| formula | system | functional | remark | E<sub>a</sub>(from adsorbed state, 250 °C) in the Arrhenius rate law [eV] | lg(k/s⁻¹) for the reaction starting from the adsorbed state, 250 °C | log10(k<sub>rev</sub>/s⁻¹) at 250 °C | log10 of the reactive uptake coefficient at 250 °C |
|---|---|---|---|---|---|---|---|
| SiOCH model surface of methylated a-SiO<sub>2</sub> (2.8 Si-CH<sub>3</sub>/nm², 1.4 OH/nm²) | reaction OH* + BuPO3H2 → O2P(OH)Bu* + H2O (BuPO3H2 = butylphosphonic acid), in-plane cell area 1.45 nm², pressure of the gas 10 Pa | transition-state theory on rev-vdW-DF2//r2SCAN+rVV10 | this method missed its lab check on sticking probabilities; one patch of a glass that a learned potential made; the slab may have a lower form | 0.81 | 4.0 | 7.8 | -4.9 |